Calculated properties

Q: What does transition-state theory on rev-vdW-DF2//r²SCAN+rVV10 give for the etch step (*Si)GeCl3 + H2O(g) → *SiH + GeCl3(OH)(g) (H2O breaking the last Ge-Si back bond) on H-Si(111) surface with each top Si atom singly terminated (1.15 nm² cell) (remark: r2SCAN+rVV10 missed its lab check on barriers)?
A: The log10 of the rate of crossing the barrier in s⁻¹ (from the gas at 1 Torr, per free site, 25 °C) is -31.0, the log10 of the rate of crossing the barrier in s⁻¹ (from the gas at 1 Torr, per free site, 250 °C) is -16.5, the log10 of the rate of crossing the barrier in s⁻¹ (from the gas at 1 Torr, per free site, 600 °C) is -8.7, the log10 of the rate constant of crossing the barrier in s⁻¹ (from the adsorbed state, 25 °C) is -25.6 and the log10 of the rate constant of crossing the barrier in s⁻¹ (from the adsorbed state, 250 °C) is -9.9.

Task: estimate the transition-state theory on RPBE//r²SCAN+rVV10 result for the etch step (*O)2TiF2 + HF(g) → (*O)TiF3 + *OH (HF breaking the Ti-O back bond; once the site has reacted with 1 HF; Ti in place of the reacting Si atom; the site also has a dative bond to *OH) on single-silanol-terminated (101) surface of α-cristobalite SiO$_{2}$ with a hydroxyl density of 4.9 nm⁻² (1.63 nm² cell) (remark: r2SCAN+rVV10 missed its lab check on barriers).
Answer: log10 of the rate of crossing the barrier in s⁻¹ (from the gas at 1 Torr, per free site, 250 °C) -0.5, log10 of the rate of crossing the barrier in s⁻¹ (from the gas at 1 Torr, per free site, 600 °C) 0.7, log10 of the rate constant of crossing the barrier in s⁻¹ (from the adsorbed state, 25 °C) 2.0, log10 of the rate constant of crossing the barrier in s⁻¹ (from the adsorbed state, 250 °C) 6.5 and log10 of the rate constant of crossing the barrier in s⁻¹ (from the adsorbed state, 600 °C) 9.0